compound  space group  case  functional  remark  result
a-InGaZnO (In:Ga:Zn = 1:1:2)  -  O atom (bonded to 2 In and 2 Zn; 3.92 Å from the defect) at an O vacancy holding one H (charge -1; as H on metal; the missing O was bonded to 2 Ga and 1 Zn; nearest metals In at 1.8 Å, Zn at 2.1 Å, Ga at 2.7 Å, In at 3.0 Å and Ga at 3.1 Å)  LAK on r2SCAN geometries  such values missed their lab check; a learned potential made the glass; it may ionize in a larger cell; metals trap two of the electrons, and in HSE06 such forms are almost never as stable as charge +1  oxygen-17 quadrupolar coupling C_Q 1.03 MHz
diamond (C)  -  substitutional oxygen impurity, defect charge +2, concentration 1e20 cm⁻³, carrier-phonon scattering not included  HSE06 (partly with r2SCAN force constants) + T-matrix and Boltzmann transport  the same calculation in r2SCAN missed its lab check on dopants that give free carriers; from a small supercell, whose images affect the defect strongly  lattice thermal conductivity (T = 300 K, boundary mean free path Λb = 20 nm) 68.1 W/m·K; lattice thermal conductivity (T = 300 K, boundary mean free path Λb = 100 nm) 201 W/m·K; lattice thermal conductivity (T = 300 K, boundary mean free path Λb = 1000 nm) 431 W/m·K
β-Si3N4  -  strontium at the silicon position  r2SCAN with HSE06 band edges + a polaron self-interaction correction  such peaks were too low in GaN  emission maximum assuming radiative electron capture by a center of charge -1 2.30 eV
dimerized Si(100) (2×1) carrying 0.8 Cl atoms/nm² on former H sites of an adlayer of one H per dimer atom  -  recoil ejection of SiCl from the surface, recoil group: whole SiCl, direction: outward normal, Si-Si bonds to surface: 3, depth of group's Si below highest atom: 1.94 Å, cell: 1.18 nm², temperature: 0 K  PBEsol on r2SCAN geometries  the same calculation in r2SCAN missed its lab check on differences between elements' cohesive energies  unrelaxed removal energy of neutral SiCl (all atoms fixed) 6.42 eV
amorphous InGaZnO4 of low density (5.24 g/cm³)  -  O atom (of a hydroxyl; neighbours Ga at 1.96 Å (which has 4 O), Zn at 2.04 Å (5 O), In at 2.52 Å (6 O); H at 0.984 Å; 0.98 Å from the defect) at interstitial H (charge +1; as a hydroxyl; nearest metals Ga at 2.4 Å, Zn at 2.5 Å, In at 2.9 Å, Zn at 2.9 Å and Zn at 3.0 Å)  r²SCAN  not checked against measurements; a learned potential made the glass; includes a lasting rearrangement of the glass; without the cell's charged background, about 0.2 eV higher per unit of positive charge; with the core hole its sign may differ  initial-state O 1s core-level binding energy shift relative to the O average in the defect-free film 1.07 eV; defect-induced initial-state shift in the O 1s binding energy of the same atom 1.02 eV
one Ru atom on free-standing single-layer 1H-MoS2 with a lone substitutional Nb on one Mo position  -  -  HSE06+rVV10 on r2SCAN+rVV10 geometries  the same calculation in r2SCAN+rVV10 missed its lab check  maximum binding energy over all sites, relative to the free atom (positive = bound) 3.84 eV; transition-state energy relative to the isolated atom, for passage through the sheet -0.54 eV; ΔE at the most stable site, relative to an adatom on the defect-free sheet -1.35 eV; saddle-point energy for permeation through the sheet, relative to an adatom on the pristine sheet 1.95 eV
HfSi2  Cmcm  stoichiometric crystal  r2SCAN + transition-state theory with r2SCAN vibrations  this method missed its lab check on diffusion in compounds; a lower path may exist  activation energy for net-transport (non-tracer) diffusion of Si along the c axis at 300 °C 0.99 eV; lg D of Si parallel to c at 100 °C, mass-transport diffusivity rather than tracer diffusivity, D in cm² s⁻¹ -16.4; lg D of Si parallel to c at 300 °C, mass-transport diffusivity rather than tracer diffusivity, D in cm² s⁻¹ -11.8; lg D of Si parallel to c at 400 °C, mass-transport diffusivity rather than tracer diffusivity, D in cm² s⁻¹ -10.5; D0 of Si for net transport (not tracer), ∥ c 0.0008 cm²/s; activation volume for net-transport (non-tracer) diffusion of Si along the c axis 0.73 atomic volumes
amorphous SiO2 surface at a coverage of 4.1 OH per nm²  -  N atom (in a molecule with no bond to the surface; bonded to 3 C; accepting an H bond from O) of intact adsorbed NMe3, at a coverage of 0.69/nm²  HSE06 ΔSCF on r2SCAN+rVV10 geometries  not checked against measurements; one small patch, and a learned potential made the glass; the surface is metastable, as it has a lower form; at best metastable, as a reacted form is lower  core-level N 1s binding-energy shift (relative to N bonded to 3 C in gaseous NMe3) 1.18 eV